At the r2SCANh level, F(O) (site 7 of 8) in silicon dioxide in No. 1 (1/16 substitution) (remark: doubtful) shows a computed widest gap near the Fermi level of 3.275 eV. Experimentally, undoped SiO2 (quartz, P3121) has a band gap of 9.0 eV (approximate). At the hybrid DFT (HSE06) level, the (110) surface of Ga2V2O7 in No. 12 (4.9 Å slab) shows a net moment of 0.18 μB per atom. At the hybrid DFT (HSE06) level, a (100) thin film of Na3CrO4 (ca. 10 Å thick, in the ordered crystal's own setting) shows an ionization potential of 4.39 eV. At the HSE03 level, the (100) surface of Ti3Ag in No. 129 (8.6 Å slab) (remark: doubtful: it includes the strain energy of another functional's geometry) shows a surface energy of 1.83 J/m². At the TM level, Y(Zn) (site 2 of 2) in ordered Cd0.5Zn0.5O in No. 3 (1/6 substitution) shows a computed gap between filled and empty levels of 0.000 eV. At the hybrid DFT (HSE06) level, Te(S) in RhSnS in No. 2 (1/12 substitution) shows a computed widest gap near the Fermi level of 0.475 eV and a computed gap between filled and empty levels of 0.475 eV. At the DFT (PBEsol) level, InAsP2Se6 in P21 shows an energy of formation of -0.10 eV per atom. According to DFT (r2SCAN), the (100) surface of Hf4VN4 in No. 87 (6.9 Å slab) has a work function of 2.42 eV. According to DFT (r2SCAN), As(S) (site 1 of 2) in ordered PbS0.4Se0.2Te0.4 in No. 5 (1/6 substitution) has a substitution energy of 1.61 eV. According to r2SCAN+D3(BJ), Cu(i)^0 in Zr2TiS6 in No. 164 (36-atom cell, chemical potentials of the pure elements) has a defect formation energy of 0.08 eV. At the DFT (r2SCAN) level, V(Ni)^0 (site 1 of 5) in MnNi14As in No. 123 (simulation box of 32 atoms) shows a mean outward shift of the defect site's first shell of neighbours of -0.038 Å and a largest shift of a host atom of 0.059 Å. According to BEEF-vdW, Ti10PdSb5 in C2 has a density of states within about 0.4 eV of the Fermi level of 1.020 states/eV per atom. According to DFT (PBEsol), V(F)^0 in Sr3SeF3 in No. 148 (28-atom cell, chemical potentials of the pure elements) has a defect formation energy of 6.17 eV. According to PET-MAD-S 1.6 (machine-learned potential), a neutral Ga vacancy in Nb4NiGa in P4/mcc (24-atom cell, from the pure elements) has a defect formation energy of 2.84 eV. At the N12-SX level, the (100) surface of Cs2CdAsH in P21/m (7.2 Å film) shows a computed smallest direct gap of 1.322 eV. At the HLE17 level, V(Ga)^0 in ordered FeGa0.5Al0.5 in No. 225 (simulation box of 32 atoms) (remark: doubtful) shows a net spin moment of the cell of 33.81 μB. According to HISS, the (11-20) surface of LiNbO3-type magnesium metatitanate (5.1 Å slab) has an ionization potential of 8.35 eV. According to BLYP, the (110) surface of IrNiSi in F-43m (3.8 Å film) has a density of states within about 0.2 eV of the Fermi level of 1.280 states/eV per atom. At the PET-OMat-S (machine-learned potential) level, CsPdBr3 in No. 12 shows a lowest optical phonon at the zone centre (negative if imaginary) of 17.69 cm⁻¹. At the hybrid DFT (HSE06) level, Ga(i)^0 in Ba2Ga3Al4Ge in No. 115 (simulation box of 40 atoms) shows a density of states within about 0.4 eV of the Fermi level of 0.240 states/eV per atom. At the optPBE-vdW level, Co substituting for V in CaV2O4 in I41/amd (1 in 8) (remark: doubtful: the moment doesn't fit the electron count, so bands are partly filled on this k-mesh) shows a net spin moment of the cell of 1.599 μB and a largest spin moment on one atom of 2.310 μB. According to PBEsol+SOC, the (001) surface of rock-salt chromium mononitride in No. 225 (18.2 Å slab) (remark: not the ground state) has a computed band gap of 0.00 eV. At the hybrid DFT (HSE06) level, Ga(In) in BaCu3InS4 in No. 40 (1/4 substitution) (remark: doubtful: it includes the strain energy of another functional's geometry) shows a substitution energy of -0.38 eV. According to HISS, the (110) surface of MgNi2Al in No. 225 (10.3 Å slab) has a density of states within about 0.2 eV of the Fermi level of 0.364 states/eV per atom. At the DFT (PBEsol) level, Cd(In) in Heusler HfAu2In (1/8 substitution) (remark: doubtful) shows a substitution energy of -0.26 eV. At the hybrid DFT (HSE06) level, Mn4FePtNi4 in No. 83 shows a density of states within about 0.2 eV of the Fermi level of 0.258 states/eV per atom, a spin polarisation near the Fermi level of -17.66 % and a largest spin moment on one atom of 4.015 μB. At the hybrid DFT (HSE06) level, ordered Hg0.75Zn0.125Cd0.125Te in No. 1 (remark: doubtful: it includes the strain energy of another functional's geometry) shows an energy of mixing from Hg3ZnTe4 and Hg3CdTe4 in the Pc structure of 0.554 meV/atom. At the DFT (PBEsol) level, the (100) surface of Sc4TiO4Se4 in No. 12 (19.7 Å slab) shows a density of states within about 0.2 eV of the Fermi level of 0.101 states/eV per atom. At the DFT (PBEsol) level, TaPd5 in No. 10 shows a volume of 14.9 Å³ per atom. According to DFT (PBEsol), the (110) surface of Mg2TiAu3 in No. 123 (8.9 Å slab) has a surface energy of 1.18 J/m². According to HSEsol, the (100) surface of MgSbSe2I in No. 12 (6.6 Å slab) (remark: doubtful: it includes the strain energy of another functional's geometry) has a surface energy of 0.22 J/m². According to DFT (r2SCAN), YRh3P in No. 107 has an energy of formation of -1.00 eV per atom.